Calculated properties

Calculations on tetragonal TiCu<sub>2</sub>P (space group I4<sub>1</sub>/amd, #141) (DFT-r2SCAN optimised crystal structure) with r2SCAN + Boltzmann transport with a constant mean free path (remark: not checked against measurements) yield a transverse Lorentz-force magnetoresistance Δρ/ρ (mean over three axes, B × MFP = 100 T nm) of 4.3 %, a transverse Lorentz-force magnetoresistance Δρ/ρ (mean over three axes, B × MFP = 1000 T nm) of 97 %, an orbital magnetoresistance with field parallel to current (average of three axes, B times mean free path = 100 T nm) of 1.3 % and an orbital magnetoresistance with field parallel to current (average of three axes, B times mean free path = 1000 T nm) of 21 %.
Calculations on orthorhombic ZrNbP (space group Pnma, #62) (relaxed using the r2SCAN functional, b the shortest axis and c the longest) with r2SCAN + Boltzmann transport with a constant mean free path (remark: not checked against measurements) yield a transverse Lorentz-force magnetoresistance Δρ/ρ (mean over three axes, B × MFP = 100 T nm) of 3.5 %, a transverse Lorentz-force magnetoresistance Δρ/ρ (mean over three axes, B × MFP = 1000 T nm) of 91 %, an orbital magnetoresistance with field parallel to current (average of three axes, B times mean free path = 100 T nm) of 1.4 % and an orbital magnetoresistance with field parallel to current (average of three axes, B times mean free path = 1000 T nm) of 24 %.